Compound  Space group  Case  Theory  Remark  Formation energy [eV atom⁻¹]  measured
In<sub>3</sub>Ge<sub>2</sub>  C2/m  -  LDA  doubtful: it includes the strain energy of another functional's geometry  0.16  -
Sr<sub>3</sub>MgNb<sub>2</sub>O<sub>9</sub>  P-3m1  -  PBE  -  -2.92  -
CdMgSe2  Cm  -  MACE-MPA-0 (machine-learned potential)  -  -0.95  -
spinel Sn<sub>2</sub>SiN<sub>4</sub>  -  -  MACE-MPA-0 (machine-learned potential)  -  -0.12  -
GdGaB<sub>4</sub>  Cmmm  -  PBE+U  -  -0.26  -
RuCoSi<sub>4</sub>  P4/mmm  -  PBEsol  -  -0.44  -
LaCo2Ga  Pnma  -  PBE  -  -0.21  -
Nb<sub>4</sub>AlTe<sub>8</sub>  F-43m  -  SevenNet-l3i5 (machine-learned potential)  -  -0.47  -
Zr<sub>6</sub>BiSb  P-6m2  -  PBE  -  -0.29  -
CoAl  P2/m  -  r2SCAN  doubtful: it includes the strain energy of another functional's geometry  -0.38  CoAl (CsCl type, Pm-3m): formation enthalpy = -26.4 kcal/mol, or -0.572 eV/atom
Hf<sub>2</sub>Ti<sub>2</sub>Si<sub>3</sub>Ge  Pm  -  SevenNet-l3i5 (machine-learned potential)  -  -0.74  -
HfTiZr<sub>2</sub>Se<sub>8</sub>  C222  -  MACE-MPA-0 (machine-learned potential)  -  -1.11  -
MoFeCuMg  P4mm  -  PET-OMat-S (machine-learned potential)  -  0.28  -
In4P3As  R-3m  -  PBE  -  -0.02  -
Mo<sub>2</sub>S<sub>3</sub>Se  -  free-standing 2D crystal  r2SCAN  -  -0.92  -
MgZnSSe  P3m1  -  PBEsol  -  -0.97  -
GaB<sub>5</sub>N<sub>4</sub>P<sub>2</sub>  Amm2  -  PET-MAD-S 1.6 (machine-learned potential)  doubtful: it includes the strain energy of another functional's geometry  -0.32  -
Mg10TlAl  C2  -  PBE+D3(BJ)  doubtful: it includes the strain energy of another functional's geometry  0.02  -
CdZnS<sub>2</sub>  P3m1  -  PET-OMat-S (machine-learned potential)  -  -0.70  -
β-Ga2O3  C2/m  -  WC  doubtful: it includes the strain energy of another functional's geometry  -1.86  formation enthalpy = -1080 kJ/mol (298 K)
In<sub>2</sub>GaAl<sub>2</sub>N<sub>5</sub>  R3m  -  PET-OMat-S (machine-learned potential)  -  -0.57  -
CuO<sub>2</sub>  Cmcm  -  PBE+D3(BJ)  -  -0.01  -
ScAs  P6<sub>3</sub>/mmc  wurtzite starting geometry  MACE-MPA-0 (machine-learned potential)  -  -1.16  ScAs (NaCl structure, Fm-3m): formation enthalpy = -65.2 kcal/mol
MnFeCoNi<sub>9</sub>  P4mm  -  PBE  -  -0.06  -
GeSb<sub>2</sub>Se<sub>2</sub>Te<sub>2</sub>  I-4m2  -  PET-OMAD-S (machine-learned potential)  -  -0.05  -
La<sub>2</sub>GaAlO<sub>6</sub>  P4/mmm  -  PBE  -  -3.09  -
In<sub>3</sub>PAs<sub>2</sub>  Imm2  -  PET-OMAD-S (machine-learned potential)  -  -0.20  -
CsLiTa<sub>2</sub>O<sub>6</sub>  Fm-3m  -  PBE  doubtful: it includes the strain energy of another functional's geometry  -2.41  -
ScInN<sub>2</sub>  P4/mmm  -  PBEsol  -  -0.90  -
TaReSe<sub>4</sub>  P-6m2  -  PBE  doubtful: it includes the strain energy of another functional's geometry  -0.45  -
GaScN<sub>2</sub>  P3m1  -  PBEsol  doubtful: it includes the strain energy of another functional's geometry  -1.30  -
In<sub>5</sub>Sn  R32  -  PET-MAD-S 1.6 (machine-learned potential)  -  0.05  -